A surface Hf atom (bonded to 6 O, and to Cl of the adsorbate; 1.6 Å below the adsorbate-free surface's top heavy atom; one of 2 alike) beside intact adsorbed SOCl2 on hydroxyl-covered monoclinic HfO2(-111) with OH densities of 2.3 nm⁻² (terminal) and 2.3 nm⁻² (bridging) (coverage 0.76 per nm²) was studied in r2SCAN+rVV10 (remark: partly dissociated, with a bond stretched by over 18%; at best metastable, as a reacted form is lower), where its smallest bonded Hf–O distance equals 1.96 Å, its maximum bond distance r_max(Hf–O) equals 2.52 Å and its d(Hf–Cl_ads) equals 2.53 Å.